With r2SCAN+rVV10, we obtain for ordered Ba0.5Sr0.5AgBi (Pnnm) a net magnetic moment of 0.00 μB/atom.
Calculations on Ti3Ru2Ir3Si2O20 (Cmmm) with r2SCAN+U (remark: the magnetic order is undecided) yield a net magnetic moment of 0.04 μB/atom.